Simulation summary

BiCaCs [P4/nmm], at 3 GPa by LDA → average electron effective mass 0.16 mₑ